Simulation summary

compound & symmetry & system & theory & remark & result \\
\hline
wurtzite AlN & P63mc, #186 & vanadium dopant on an Al site, charge -1, spin 3/2, about C1 symmetry, nucleus: Al with 4 N at 1.83 to 1.91 Å, 3.11 Å from the atom with the most spin & DD-PBE0 on HSE06 geometries & the isotropic part lacks core polarization & isotropic component of the aluminum-27 hyperfine interaction 6.19 MHz; ²⁷Al anisotropic hyperfine constant b (A∥ = a + 2b) -0.52 MHz \\
unmodified ruthenium (0001) & - & ordered monolayer of the carboxylic acid C7HF5O2 (R-COOH → RCOO* + ½ H2, R = pentafluorophenyl), 2-molecule cell, 3.97 molecules/nm² & optB88-vdW on rev-vdW-DF2 geometries & this kind of calculation missed its lab check; such changes were mostly too negative; noisy by about 0.05 eV & work function change upon coating 0.06 eV \\
a single W adatom on monolayer 1T-HfSe2 & - & - & transition-state theory on HSE06//r2SCAN+rVV10 & the same calculation in r2SCAN+rVV10 missed its lab check on barriers; the prefactor is assumed, and may be tenfold off & single-path hopping rate in the most favourable direction at 25 °C 4.2e-08 s⁻¹; single-path hopping rate in the most favourable direction at 100 °C 0.00060 s⁻¹; single-path hopping rate in the most favourable direction at 250 °C 35 s⁻¹; single-path hopping rate in the most favourable direction at 400 °C 16000 s⁻¹ \\
amorphous phase of In-Ga-Zn-O with 4:1:1 cation stoichiometry & - & O atom (neighbours Zn at 2.00 Å (which has 4 O), In at 2.14 Å (5 O), In at 2.15 Å (5 O), In at 2.36 Å (6 O)), undefected host, quenched structure no. 6, broadening width 1 eV, energies corrected to reproduce the experimental peak in ZnO & r2SCAN with a full core hole & not checked against measurements; a learned potential made the glass & cross section at the 1st of 2 maxima in the O K-edge NEXAFS spectrum 1.16 Mb; cross section at the 2nd of 2 maxima in the O K-edge NEXAFS 0.80 Mb \\
the aqueous cleavage of the Si-N bond of Si(NH2)3-N(SiH3)2 (a cluster model of silicon nitride) by water (helped by acetic acid) & - & 3 further explicit waters, etchant at 1 mol/L, an alternative to the lowest path found, associative path & ωB97M-V/C-PCM//B3LYP-D4 & this method missed its lab check; ωB97M-V's Si-N barriers are far below those from measured etch rates & Gibbs free energy barrier at 25 °C (largest rise from the reactants or any preceding minimum) 59.2 kJ/mol \\
the aqueous cleavage of the Si-Si bond of Si(OH)3-SiH2SiH3 (a cluster model of silicon) by F⁻ & - & 3 further explicit waters, etchant at 1 mol/L, associative path & DLPNO-CCSD(T)/CBS//B3LYP-D4 plus ωB97M-V/SMD solvation & this method missed its lab check; the change with temperature is unreliable & base-10 logarithm of the per-bond Eyring rate in s⁻¹ at 80 °C and an etchant concentration of 1 mol L⁻¹ 4.0 \\
W(CO)6 adsorbed at the a-Al2O3 surface with an F density of 7.2 per nm² & - & not dissociated, surface concentration 0.90E14 cm-2 & ωB97M-V//r2SCAN+rVV10 & not checked against measurements; one small patch, and a learned potential made the glass; the surface is metastable, as it has a lower form & ΔE_ads (negative means binding) -0.99 eV \\
Mg-substituted polar orthorhombic HfO2 with Mg on 6.25% of cation sites and 3.12% of the O sites vacant to compensate it & - & (001) thin film, -2% epitaxial strain, one Hf30Mg2O62 SQS supercell, lowest unconstrained path found for ferroelectric switching of 32 f.u. & DFT-r2SCAN & not checked against measurements & ΔEsw (switching barrier) 39.1 meV per formula unit \\
amorphous In-Ga-Zn oxide (In:Ga:Zn = 3:2:1) & - & O atom (bonded to 1 In and 2 Ga; 3.80 Å from the defect) at an O vacancy (charge 0; the missing O was bonded to 2 In, 1 Ga and 1 Zn; nearest metals In at 1.7 Å, Ga at 1.8 Å, Zn at 2.2 Å, In at 2.4 Å and In at 3.4 Å) & DFT-r2SCAN & such values missed their lab check; a learned potential made the glass; the sign means little, as η is near 1 & ¹⁷O quadrupole coupling C_Q (eQV_zz/h) -4.02 MHz; quadrupolar asymmetry parameter ηQ 1 \\
Cu & Fm-3m, #225 & pair of substitutional Ni and S atoms on the Cu sublattice, 108-site supercell, pair separation 3.66 Å, lattice-site separation 3.57 Å, 4 common host neighbors & DFT-r2SCAN & - & excess relaxation volume of the pair over the two separated defects combined -0.2 Å3; maximum host-atom displacement 0.04 Å; QTAIM atomic charge q(Ni) -0.08 e; minimum Ni-Cu distance 2.50 Å; distance of the nickel atom from its nominal lattice position 0.04 Å; QTAIM atomic charge q(S) -0.75 e \\
ferroelectric Pca21-phase ZrO2 with uncompensated V_O (3.12% of O sites) & - & (111) thin film, ε_biaxial = -2%, Zr32O62 supercell, coherent switching by interchange of the polar and spacer layers & r2SCAN+rVV10 & not checked against measurements & ΔEsw (switching barrier) 36.7 meV per formula unit; end-point energy difference of the switching path (final minus initial) at fixed dopant arrangement 14.1 meV per formula unit; Ps = ΔP/2 along the c axis 59.9 μC/cm²; projection of the spontaneous electric polarisation onto the film normal 35.8 μC/cm² \\
Ta4N3 & I4/mmm, #139 & C at an interstitial site, minimum-energy position, 6 Ta around C, diamond as the C source & PBEsol on rescaled r2SCAN geometries & not checked against measurements & solution energy without ZPE correction -0.49 eV \\
I transfer from adsorbed SiCl3I to the Si/Ti-terminated C54-TiSi2(131) surface (unit cell with a < b < c) to give SiCl3* and I* & - & - & RPBE//rev-vdW-DF2 & not checked against measurements; an adsorbate has partly split & reaction energy for separately adsorbed reactants and products -1.38 eV \\
the reaction Cu(hfac)(cod)* → Cu(cyclo[CH2CH2CHCHCH2CHCHCH])(hfac)* + H* on Al-terminated θ-CuAl2(001) precovered with 1.6 CH3CH(CH2)CH3 per nm² & - & 1.83 nm² cell, cod: 1,5-cyclooctadiene, hfac: hexafluoroacetylacetonate & rev-vdW-DF2 & this method missed its lab check on clean surfaces' barriers; the layer has a lower arrangement that the search missed & transition-state level on the energy profile, with the gas-phase reactant as zero -1.97 eV \\
one H2O molecule on free-standing trigonal-prismatic (1H) monolayer MoS2 with a single-ring pore of three Mo and three S columns & - & at the maximum of the minimum-energy path through the sheet & r2SCAN+rVV10 & the empty sheet may be in a higher spin state; the gas bonds to the opening on its way, and may stay there; the molecule can also react with the sheet & substrate deformation energy 0.00 eV \\
amorphous oxide of In and Ga in the atomic ratio 2:1 & - & In atom (bonded to 6 O; 3.35 Å from the defect) at an O vacancy (charge 0; the missing O was bonded to 3 In; nearest metals In at 1.7 Å, In at 2.0 Å, In at 2.2 Å, In at 3.2 Å and In at 3.3 Å) & DFT-r2SCAN & such values missed their lab check, which had only other elements; a learned potential made the glass & ¹¹⁵In nuclear quadrupole coupling constant (C_Q) 216 MHz; quadrupolar asymmetry parameter ηQ 0.07 \\
monoclinic ZrO2 & P21/c, #14 & complex of interstitial O and a Ti dopant on a Zr site, charge -1, spin 1/2, about C1 symmetry, nucleus: O with 3 Zr at 2.05 to 2.18 Å, 2.53 Å from the atom with the most spin & r2SCAN on HSE06 geometries & this charge is never the stable one; in a test radical the isotropic part was over 25% off the all-electron value & isotropic hyperfine interaction with the oxygen-17 nucleus -9.63 MHz; anisotropic ¹⁷O hyperfine coupling constant b (A∥ = a + 2b) -6.80 MHz \\
hydroxylated α-cristobalite SiO2(101) (single silanols, 4.9 OH/nm²) & - & band of the symmetric C-H stretch of CH3 bonded to Ga (2 modes per cell) at the reacting site after the step Hf-O-H* + GaMe3 → Hf-O-GaMe2* + CH4 (earlier: HfCl4 binds at O-H and loses Cl as HCl, then H2O replaces the grafted group's Cl with OH, releasing HCl (three times)), cell area 1.6 nm² & DFT-PBEsol & not checked against measurements; the product may have lower forms; rough, from few k-points & in-plane infrared intensity Ix + Iy per cell 8.9 km/mol \\
Hf & P63/mmc, #194 & vacancy-assisted Ga migration, substituting for Hf, as a complex with a vacant Hf site & PBEsol on r2SCAN geometries & the same calculation in r2SCAN missed its lab check on differences between solutes & diffusion activation energy at the equilibrium vacancy concentration 3.14 eV; Q at fixed vacancy concentration 0.78 eV \\
baddeleyite-type HfO2 & - & Cr dopant on a Hf site, charge state -1, 3 unpaired electrons, free-carrier scattering neglected, directionally averaged & PBEsol (partly with r2SCAN force constants) + T-matrix and Boltzmann transport & the same calculation in r2SCAN missed its lab check on dopants that give free carriers; the defect's scattering is probably a little low; leaves out scattering by the defect's spin or reorientation; the host's anharmonic force constants fit less well than usual & defect concentration at which κ_latt(300 K) is 10% below its defect-free value 1e+20 cm⁻³ \\
gas-phase reaction Zr(NMe2)3(O2CH) → Zr(NMe2)3 + O2CH & - & - & a collision-limit estimate on CCSD(T)//PBE0-D3(BJ) & not checked against measurements; a large T1 diagnostic; the program warned about an electronic state & log10 of an upper bound on the high-pressure rate constant in s⁻¹ at 200 °C -42.6; log10 of an upper bound on the high-pressure rate constant in s⁻¹ at 300 °C -31.8; log10 of an upper bound on the high-pressure rate constant in s⁻¹ at 400 °C -24.2 \\
additional cobalt atom in the amorphous Nb2O5 matrix & - & charge q = +1, EF − E_VBM = Eg/2, mean of the per-cell minimum-energy sites & PBEsol on r2SCAN geometries & not checked against measurements; a learned potential made the glass; an electronic state is unsure & heat of solution relative to bulk Co 0.43 eV; solution energy with a gas-phase Co atom as reference -5.39 eV \\
NbAl3 & I4/mmm, #139 & vacancy-assisted Ti migration, substituting for Al, as a complex with a vacant Al site & PBEsol on r2SCAN geometries & not checked against measurements; an upper bound; activation energies built on it missed their lab check & in-plane migration barrier, (001) plane 1.25 eV; upper-bound activation energy for migration in three dimensions 1.52 eV; highest transition-state energy among the impurity hops, referenced to the ground-state impurity–vacancy complex 0.84 eV \\
the aqueous oxidation of the Si-H bond of Si-H on the dimer of a nine-atom cage cut from Si(100) and capped with H (a cluster model of silicon) by H2O2 with HF & - & 3 further explicit waters, etchant at 1 mol/L, its parts already together, one-step oxidation & ωB97M-V/SMD//B3LYP-D4 & this method missed its lab check & Gibbs free energy barrier at 25 °C (largest rise from the reactants or any preceding minimum) 138.9 kJ/mol; log10 of the reaction rate per bond in 1/s from the Eyring equation at 25 °C with the preassociated etchant complex at 1 M -11.5 \\
gaseous B2Cl4 & - & name: diboron tetrachloride & binary-encounter-Bethe (BEB) theory on G0W0 levels//ωB97X-D3(BJ) & not checked against measurements & peak position of the electron-impact ionization cross section 70 eV \\
IrSi & Pnma, #62 & La solute, element-rich limits at μi = μi(pure element) or where a vacancy formation energy reaches zero, other compounds neglected & optB86b-vdW on r2SCAN geometries & the same calculation in r2SCAN missed its lab check; may not be converged with the cell's size; this route is in doubt & Ir-rich equilibrium activation enthalpy of diffusion via V_Si, with its most stable site as the zero of energy 1.82 eV; Si-rich equilibrium activation enthalpy of diffusion via V_Si, with its most stable site as the zero of energy 4.58 eV \\
Al2O3 on GaN(0001) & - & N atom (bonded to 1 H at 1.01 Å and 3 Ga at 1.95 to 1.97 Å; bonded to the added H; 1.2 Å into the GaN from the interface at the Ga face (0001) of GaN) at interstitial H (charge +1; 2.2 Å into the GaN from the interface at the Ga face (0001) of GaN) in a stack & PBEsol ΔSCF on HSE06 geometries & atoms' shifts narrowly missed their lab check; one small model of the interface; the glass has partly ordered & EB(N 1s, with defect) − EB(N 1s, same atom without defect) 1.12 eV; N 1s core-level shift in the initial-state approximation, with respect to the same atom in the absence of the defect 0.75 eV; final-state (screening) contribution to the N 1s binding energy shift relative to the same atom in the defect-free structure 0.37 eV \\
the gas-phase ligand exchange TaH3(CH3O)2 + AlH3 → TaH4(CH3O) + AlH2(CH3O) & - & - & transition-state theory with Eckart tunneling on ωB97M-V//ωB97X-D3(BJ) & not checked against measurements; in ωB97M-V at 300 °C it's limited by the products' separation, so only an upper bound; overstated, as the saddle lies below the reactants; the pair may be trapped as a complex & base-10 logarithm of the limiting high-pressure rate constant k∞ in cm³ molecule⁻¹ s⁻¹ at 100 °C -18.2; base-10 logarithm of the limiting high-pressure rate constant k∞ in cm³ molecule⁻¹ s⁻¹ at 200 °C -15.9; base-10 logarithm of the limiting high-pressure rate constant k∞ in cm³ molecule⁻¹ s⁻¹ at 300 °C -14.4; base-10 logarithm of the limiting high-pressure rate constant k∞ in cm³ molecule⁻¹ s⁻¹ at 400 °C -13.3 \\
Ni(Me-amd) adsorbed on Al-terminated NiAl(100) & - & Me-amd: N,N'-dimethylacetamidinate & r2SCAN+rVV10//rev-vdW-DF2 & the same calculation in rev-vdW-DF2 missed its lab check & reaction energy to form it from solid nickel and gaseous CH4, NH3 and H2 2.20 eV \\
conversion of H2O + SiF3(OGa(OH)2(H2O)) to SiF3(OH) + Ga(OH)3(H2O) in water & - & in pure water, 1 M undissociated molecules, continuum solvation only & r2SCAN-D4/SMD//B3LYP-D4 & checked against only a few measurements & ΔG at 25 °C 20.3 kJ/mol \\
Si & Fd-3m, #227 & undissociated screw dislocation with interstitial Au at its core,, Burgers vector 1/2⟨110⟩, line along ⟨110⟩, core structure: glide set, reconstructed with a double period, one defect per 15.4 Å of line & DFT-r2SCAN & - & nearest-neighbour distance of Au in the bulk, charge state +1 2.45 Å; q_Löwdin(Au), bulk, defect charge +1 0.77 e \\
the first transition state in the aqueous cleavage of the Si-O bond of Si-OH at a corner of the cube Si8O12, whose other corners bear H (a cluster model of SiO2) by OH⁻ & - & 3 further explicit waters, etchant at 1 mol/L, associative path; at this point: Si-O forms and H transfer & B3LYP-D4/C-PCM & - & Si–O distance to the leaving group 1.637 Å; magnitude of the imaginary frequency ν‡ 192 cm-1; forming Si–O bond distance 2.445 Å; angle between the incoming and leaving groups at the reaction center 77 deg \\